Simulation summary

## TaMo2 [Fd-3m]
DFT (PBEsol) results
VRH Poisson's ratio: 0.395
longitudinal sound speed in the polycrystalline material: 5.124 km s⁻¹
S-wave velocity of the polycrystalline material: 2.139 km s⁻¹
Debye temperature from elastic constants: 282.2 K